DFT results

Task: estimate the HSE06+D3 result for TeAsBr (space group C2/m).
Answer: mean distance from the Br site to its 2 nearest neighbours 2.879 Å